Computed values

r2SCAN ΔSCF gives a Zn atom (with a share of the trapped electrons; neighbours O at 2.05, 2.14 and 2.26 Å; nearest metal Zn at 2.42 Å; 4.21 Å from the defect) at an O vacancy holding one H (charge -1; as H on metal; the missing O was bonded to 1 Ga and 2 Zn; nearest metals Ga at 1.7 Å, Zn at 2.0 Å, Zn at 2.3 Å, Zn at 2.8 Å and Ga at 3.6 Å) in a-Ga-Zn-O (cation ratio Ga:Zn = 1:1) (remark: not checked against measurements; a learned potential made the glass; it may ionize in a larger cell; metals trap two of the electrons; without the cell's charged background, about 0.2 eV higher per unit of positive charge) a core-electron binding energy shift ΔCEBE of Zn 2p from the Zn mean in the defect-free film of -0.20 eV.

transition-state theory on r2SCAN+rVV10 gives one HF molecule in amorphous SiO2 structure of typical density obtained via bond-switching moves (at one cell's bottleneck, in a ring of 8 Si and 8 O atoms, centred 1.98 Å from the nearest atom of the undisturbed glass, closest contact H to O 1.60 Å) (remark: not checked against measurements; the glass is a bond-switching model; may hold only below about 10^3 Pa; uncertain by an order of magnitude or more; a real film may be far more permeable) a log10 P at 25 °C for that cell (dilute-gas permeability P in mol/(m·s·Pa)) of -17.2.

r2SCAN on r2SCAN+rVV10 geometries gives the reaction Ge-O + NH3 → Ge-NH2 + H-O of one molecule with one Ge-O bond in a-GeO2 (site-averaged over 3 representative bonds) (remark: the same calculation in r2SCAN+rVV10 missed its lab check on reaction energies; a learned potential made the glass; at some sites the attacked bond doesn't fully break; at some sites it includes a lasting rearrangement of the glass) an energy of reaction from the separated gas molecule and glass, negative when energetically favored of 0.29 eV.

PBEsol on r2SCAN geometries predicts that interstitial Ni in MoP (P-6m2) (remark: not checked against measurements) has an E_sol(Ni) vs. bulk Ni of 2.05 eV.

rev-vdW-DF2 predicts that the band of the Si-Cl stretch of Cl bonded to Si (one mode per cell) at the reacting site before the step Cl* + H* → HCl(g) (at neighbouring atoms of two dimers in one row (Si-Cl and Ge-H)) on otherwise bare Si(001)-2×1 (2.4 nm² surface cell) (remark: not checked against measurements) has an out-of-plane IR intensity per cell of 24 km/mol.

HSE06 (relaxed in HSE06) gives an O vacancy in amorphous Sn-Zn oxide (Sn:Zn = 1:2) (Fermi level at the conduction band minimum, against ½O2) (remark: a learned potential made the glass; not checked against measurements) a standard deviation of the site-dependent formation energy for the charge state q = +2 of 0.86 eV.

optB86b-vdW on r2SCAN geometries predicts that rhodium interstitial migration in W2C (ditungsten carbide) (#162) (remark: not checked against measurements) has an in-plane migration barrier, (001) plane of 1.49 eV, a barrier to long-range 3D migration of 2.63 eV and a solution energy at the highest saddle point, relative to bulk Rh of 5.31 eV.

rev-vdW-DF2 gives Ru(dmbd)(CO)3 adsorbed on Ru(10-15) precovered with 11.8 H per nm² (1.69 nm² cell, dmbd: 2,3-dimethylbutadiene) (remark: an adsorbed state may be short-lived; it may split as it lands) a shortest bond between an Ru atom of the adsorbate and an Ru atom of the surface of 2.69 Å, a nearest surface Ru distance from adsorbate C of 2.01 Å, a nearest surface Ru distance from adsorbate O of 2.24 Å, a max. C-C bond length (adsorbate) of 1.51 Å, a longest ruthenium-carbon bond length in the adsorbate of 2.25 Å and a longest carbon-oxygen bond length in the adsorbate of 1.23 Å.

DD-r2SCAN predicts that a tantalum dopant on an aluminum site in α-alumina (#167) (spin magnetic moments of 3 and 2 μB in charge states -1 and -2, respectively) has an E(2-/-) - E_VBM of 9.08 eV and an E_CBM - E(2-/-) of 1.07 eV.

rev-vdW-DF2//r2SCAN+rVV10 gives the reaction H(g) + CH3* → CH4(g) (abstraction by a radical) at a surface C atom on otherwise H-covered diamond(110) (a neighbouring C bears H, 1.07 nm² cell) (remark: not checked against measurements) a ΔE_ads before reaction (negative if bound) of -0.03 eV, a reaction energy from separated reactants to separated products of -1.92 eV, a ΔE_rxn from the separated reactants to the adsorbed products, prior to desorption of -2.06 eV and an energy required to desorb the gaseous product of 0.14 eV.

r2SCAN+rVV10 gives a surface O atom (bonded to Zr, and to Ti of the adsorbate; accepting an H bond from O; 0.4 Å above the adsorbate-free surface's top heavy atom) beside the adsorbed product of the step O-H* + Ti(NMe2)4 → O-Ti(NMe2)3* + HNMe2 on hydroxylated monoclinic ZrO2(-111) surface (4.5 bridging OH/nm²) (θ = 0.75 nm⁻²) (remark: the product may have lower forms) an O–Zr bond length of 2.10 Å, a d(O–Ti_ads) of 1.76 Å and a r(H···A) as hydrogen-bond acceptor from O–H of 2.12 Å.

optB88-vdW//rev-vdW-DF2 predicts that the reaction CH3CH2I* → CH3CHI* + H* on Mo(110) precovered with 2.3 (EtCp) per nm² (1.75 nm² cell) (remark: the same calculation in rev-vdW-DF2 missed its lab check on clean surfaces' barriers; the clean surface's value is doubtful; a reactant or product has no intact minimum; the clean surface's cell may differ in width; further bonds break past the saddle) has a change in transition-state energy from the clean surface, with both energies relative to the gas of 1.29 eV.

rev-vdW-DF2 predicts that interstitial N in the subsurface of Si-terminated TaSi2(10-12) (least tightly bound of 10 adsorbed N per cell (9.8 per nm²), incorporated at its most favorable site up to 2.15 Å into the slab, with the others kept on the surface) (remark: the layer reconstructs the surface, and other reconstructions may be lower; metastable, as a structure with a displaced host atom lies lower) has a largest N-induced displacement of a host atom (all N atoms in the cell combined) of 1.44 Å and an energy needed to deform the host lattice to accommodate all N atoms in the cell of 8.13 eV.

harmonic transition-state theory on rev-vdW-DF2 predicts that the reaction SiFI2* → SiFI* + I* on Ni/Si-terminated NiSi(010) (axes b < a < c) (remark: this method missed its lab check on barriers) has a log10 k_fwd (s⁻¹) at 200 °C of 11.0, a log10 k_fwd (s⁻¹) at 300 °C of 11.1, a log10 k_fwd (s⁻¹) at 400 °C of 11.2 and a base-10 logarithm of the per-site reverse rate constant in s⁻¹ at 300 °C and unit coverages of 4.2.

TASK on r2SCAN+rVV10 geometries gives an orthorhombic (Pca2_1) Hf0.5Zr0.5O2(001) ferroelectric capacitor with W(110) electrodes at zero bias (8 cation planes thick, ordered alloy, bcc W strained to fit the film, abrupt single-domain model, polarization counted from cubic fluorite, with 1/2 O removed and 1/2 N added for each outermost cation at its top interface, at the top electrode) (remark: the same calculation in r2SCAN+rVV10 missed its lab check; includes any change in the interface's bonding) an electron barrier change ΔΦ_n upon polarization switching (away from the electrode minus toward it) of 0.35 eV.

rev-vdW-DF2 predicts that atomic B on the stepped Rh(211) surface (1.4 B atoms/nm², most stable site) (remark: this method missed its lab check on pure metals) has an energy of adsorption per boron atom from BH3 gas with 3/2 H2 gas given off (negative for an exothermic process) of -2.12 eV.